Calculated properties

We ran r²SCAN on Sr$_{2}$Ni$_{2}$Ge (space group C2/c, No. 15) and found that its electronic DOS at the Fermi energy is 0.62 per eV per atom.
We ran r²SCAN on LaMgIn$_{6}$ (space group P4/mmm, No. 123) and found that its electronic DOS at the Fermi energy is 0.59 per eV per atom.
We ran r2SCAN+rVV10 on CsRb$_{2}$Te$_{2}$ (space group Cmcm, No. 63) and found that its electronic DOS at the Fermi energy is 0.071 per eV per atom.
We ran r²SCAN on Ca$_{3}$ZnSc$_{3}$S$_{8}$ (space group R-3m, No. 166) and found that its electronic DOS at the Fermi energy is 0.23 per eV per atom.
When Sr3RhGa3 (space group C2/m) is calculated with r²SCAN, the electronic DOS at the Fermi energy is 0.72 per eV per atom.
We ran r²SCAN on BaCa$_{5}$Zn$_{4}$ (space group P4/mmm, No. 123) and found that its electronic DOS at the Fermi energy is 0.71 per eV per atom.
We ran r²SCAN on Ba2Pt4ZnGe3 (space group P-4m2) and found that its electronic DOS at the Fermi energy is 0.56 per eV per atom.
When CaLaIrGe$_{2}$ (space group C2/m, No. 12) is calculated with r²SCAN, the electronic DOS at the Fermi energy is 0.52 per eV per atom.
We ran r²SCAN on CrNi$_{4}$Zn$_{3}$ (space group P4/mmm, No. 123) and found that its electronic DOS at the Fermi energy is 0.55 per eV per atom.
When Cs$_{4}$Pa$_{3}$Si$_{4}$O$_{17}$ (space group C2/m, No. 12) is calculated with r²SCAN, the electronic DOS at the Fermi energy is 0.40 per eV per atom.
We ran r²SCAN on Ag$_{4}$Au$_{2}$In$_{3}$ (space group P-1, No. 2) and found that its electronic DOS at the Fermi energy is 0.26 per eV per atom.
When La$_{5}$PdIn$_{4}$ (space group P4/mmm, No. 123) is calculated with r²SCAN, the electronic DOS at the Fermi energy is 0.72 per eV per atom.
We ran r²SCAN on ScRuPtZn (space group Pmmm, No. 47) and found that its electronic DOS at the Fermi energy is 0.39 per eV per atom.
When YRhIrGa2 (space group I-4m2) is calculated with r²SCAN, the electronic DOS at the Fermi energy is 0.40 per eV per atom.
When Ca3Pd2Pt7 (space group R-3m) is calculated with r²SCAN, the electronic DOS at the Fermi energy is 0.50 per eV per atom.
When Hf$_{2}$CrNi$_{9}$ (space group P4/mmm, No. 123) is calculated with r²SCAN, the electronic DOS at the Fermi energy is 0.63 per eV per atom.
We ran r²SCAN on Mg$_{6}$In$_{12}$Sn (space group R-3m, No. 166) and found that its electronic DOS at the Fermi energy is 0.45 per eV per atom.
We ran r2SCAN+rVV10 on La$_{6}$InSb$_{2}$Te$_{3}$ (space group C2/m, No. 12) and found that its electronic DOS at the Fermi energy is 0.38 per eV per atom.
We ran r2SCAN+rVV10 on Ba$_{3}$SiO (space group Pm-3m, No. 221) and found that its electronic DOS at the Fermi energy is 0.024 per eV per atom.
When Ba$_{4}$ZnIn$_{3}$ (space group P4/mmm, No. 123) is calculated with r²SCAN, the electronic DOS at the Fermi energy is 0.76 per eV per atom.
We ran r²SCAN on Sc$_{2}$Mg$_{3}$Ni$_{2}$ (space group Cmmm, No. 65) and found that its electronic DOS at the Fermi energy is 0.50 per eV per atom.
We ran r²SCAN on Ca$_{2}$Ir$_{2}$GaGe$_{3}$ (space group Cm, No. 8) and found that its electronic DOS at the Fermi energy is 0.38 per eV per atom.
When CaNiRh$_{2}$C (space group P4/mmm, No. 123) is calculated with r²SCAN, the electronic DOS at the Fermi energy is 0.13 per eV per atom.
When CrPt$_{9}$Al$_{2}$ (space group P4/mmm, No. 123) is calculated with r²SCAN, the electronic DOS at the Fermi energy is 0.93 per eV per atom.